Compound; Space group; Case; Functional; Remark; Result; experimental value
TaN; P63/mmc, No. 194; lattice fixed to that of HfN; DFT-LDA; doubtful; Fermi-surface average of vF 5.431 10⁵ m/s; -
Mg2VFe3O8; C2/m, No. 12; -; r²SCAN; -; net magnetic moment μ 0.21 μB/atom; -
MgSiTa2O8; P2, No. 3; -; HSE; -; calculated electronic band gap 4.96 eV; -
NaLiB2F8; Amm2; +1% biaxial strain in the (010) plane; PBE+D3(BJ); doubtful; hole conductivity effective mass (directional harmonic mean) 6.173 m_0; -
TaWMo2C4; P-6m2, No. 187; -1.5% axial strain in the [1-100] direction; PET-OMat-S (machine-learned potential); -; average volume per atom 12.4 Å³/atom; -
CuAlTe2; Amm2; -; SevenNet-0 (machine-learned potential); doubtful: it includes the strain energy of another functional's geometry; ΔEf -0.10 eV per atom; -
YAl3N4; Cm, No. 8; -; GGA-PBEsol; without LO-TO splitting; highest-frequency Γ mode without LO–TO splitting 731 1/cm; -
Ba3P2As4I4; P3m1, No. 156; -; GGA-PBE; -; ΔEf -0.48 eV per atom; -
GaIn5N6; P3m1, No. 156; +1.2% axial strain in the [0001] direction; SevenNet-0 (machine-learned potential); -; "energy relative to the unstrained structure 1.174 meV/atom; stress along the uniaxial loading direction (positive for tension) 2.066 GPa"; -
W2SSe3; P-3m1; P-3m1 order with 20% unlike pairs; PBE+D3(BJ); -; ΔEf -0.66 eV per atom; -
PtNi7Si4; P-3m1; at 5 GPa; MS2; -; average volume per atom 10.8 Å³/atom; -
HfS2; P-3m1; on the lattice of HfSe2; HSE; -; calculated min. direct gap 2.852 eV; -
Zr2TaNbN4; P-6m2, No. 187; +1.5% biaxial (11-20) strain at constant perpendicular cell length; GGA-PBE; -; "average DOS within approximately ±0.2 eV of the Fermi level 0.396 states/eV per atom; energy relative to the unstrained structure 10.17 meV/atom; avg. in-plane stress (+ = tension) 9.538 GPa"; -
Te8Se; C2, No. 5; -; GGA-PBEsol; doubtful; "modulus of rigidity (Hill average) 22.77 GPa; Hill Young's modulus EH 56.22 GPa; Voigt-Reuss-Hill Poisson ratio ν_VRH 0.234; longitudinal sound velocity vl (polycrystalline) 3.170 km s⁻¹; polycrystalline transverse sound velocity 1.867 km s⁻¹; Debye temperature from elastic wave velocities 196.0 K"; -
TaW3Ag; Cm, No. 8; under 5 GPa; r²SCAN; -; "d_max from Ag to its first coordination shell 3.212 Å; volume strain εV -1.947 %"; -
SnOS; P213, No. 198; -; HSE06@PBE; -; calculated min. direct gap 1.156 eV; -
GaAlBP3; P3m1, No. 156; -; PET-MAD-S 1.6 (machine-learned potential); -; C44 54.62 GPa; -
HfSSe; P3m1, No. 156; biaxially strained by +1% in the (0001) plane; PET-OMAD-S+D3(BJ) (machine-learned potential); -; average volume per atom 21.7 Å³/atom; -
AgNiCu2; P4mm; -; GGA-PBE; -; Fermi-surface average of vF 5.206 10⁵ m/s; -
hexagonal-diamond Ge; -; starting from the lonsdaleite prototype; GGA-PBEsol; -; bulk modulus B0 66 GPa; Ge (phase not stated): bulk modulus = 77 GPa (powder, from equation-of-state fit, energy-dispersive X-ray diffraction)
LaBiGa2O6; P4/mmm, No. 123; under 10 GPa; GGA-PBE; -; volume strain εV -4.975 %; -
CuGaO2; P3m1; at 6 GPa; revPBE; -; Fermi-surface average of vF 1.122 10⁵ m/s; -
chalcopyrite CuGaS2; -; -; HSE; -; calculated min. direct gap 2.176 eV; band gap = 2.44 eV (chalcopyrite)
Ge2NCl; -; two-dimensional structure, in-plane εxx = εyy = +1%; HSE06@PBE; -; ionization energy 4.98 eV; -